DFT results

- orthorhombic Ga1 In1 O4 Sr1 (space group Imma): SOGGA11 computed band-gap energy 2.50 eV